First-principles data

r2SCAN ΔSCF run on reduced-density amorphous InGaZnO4 (ρ = 5.53 g cm⁻³), Zn atom (neighbours O at 1.82, 1.84 and 2.01 Å; nearest metal Zn at 2.90 Å; 2.44 Å from the defect) at an O vacancy (charge +2; the missing O was bonded to 2 Ga and 2 Zn; nearest metals Zn at 2.1 Å, Ga at 2.3 Å, Ga at 2.4 Å, Zn at 2.4 Å and Ga at 2.9 Å) (remark: not checked against measurements; a learned potential made the glass; without the cell's charged background, about 0.2 eV higher per unit of positive charge) finished: core-level Zn 2p binding-energy shift (relative to its element's mean in the defect-free film) = 0.64 eV